Calculated properties

When a (101̄0) slab of K₂Mg₂Si₂O₇ [No. 162] (film thickness 13.2 Å) is calculated with sX-LDA, the ionization energy is 5.29 eV. We ran vdW-DF-C09 on a (101̄0) slab of Y₃IrAg₂ [No. 164] (film thickness 4.3 Å) (remark: doubtful: it includes the strain energy of another functional's geometry) and found that its surface formation energy is 1.63 J m⁻². When Mn₂Rh₃Sb [No. 164] is calculated with DFT (PBEsol), the lattice parameter a is 4.342 Å and the lattice constant c is 5.356 Å. We ran r2SCAN+D3(BJ) on Cu₄ZnAl [No. 12] and found that its heat of formation is -0.15 eV per atom. When ordered In₀.₅Ga₀.₅AlO₃ [No. 15] is calculated with r2SCAN+D3(BJ), the heat of formation is -2.56 eV per atom. We ran SCAN on In₃La₂YGa₃ [No. 38] and found that its density of states within about 0.4 eV of the Fermi energy is 0.532 states/eV per atom. When a (010) slab of RbO₂F₂ [No. 12] (film thickness 8.8 Å) is calculated with HSE06 hybrid DFT, the calculated bandgap energy is 1.91 eV. We ran DFT (PBEsol) on a (110) slab of CsVSe₃ [No. 20] (film thickness 19.4 Å) and found that its surface formation energy is 0.13 J m⁻².